crystal	symmetry	system	method	result
rhombohedral Fe4Ni	R-3m, No. 166	-	r2SCAN+rVV10	density of electronic states g(E) within roughly 0.2 eV on either side of the Fermi level 0.838 states/eV per atom; degree of spin polarisation around EF -68.59 %; maximum spin magnetic moment on a single atom 2.926 μB
tetragonal LaRuSn3	I4mm, No. 107	(100) face, thickness t = 7.1 Å	r2SCAN meta-GGA	density of electronic states g(E) within roughly 0.2 eV on either side of the Fermi level 0.682 states/eV per atom